Computed values

| Compound | System | Method | Monoclinic angle [degrees] | Volume per cation site [Å³] |
|---|---|---|---|---|
| Al-doped monoclinic Hf0.25Zr0.75O2 (P21/c) with Al on 12.5% of cation sites and charge-compensating vacancies on 3.12% of O sites | 0 GPa, Zr21Hf7Al4O62 quasirandom supercell, single configuration | r2SCAN+rVV10 | 98.6 | 33.68 |